Simulation summary

Pt2CrTiO6 (P-1) was studied in r2SCAN+U (remark: the magnetic order is undecided), where its maximum on-site magnetic moment equals 2.38 μ_B, its saturation magnetic polarisation Js equals 0.00 T, its magnitude of the spin polarisation of the Fermi-level density of states equals 1 % and its energy advantage of parallel spin alignment over the best alternative arrangement equals -25 meV per magnetic atom.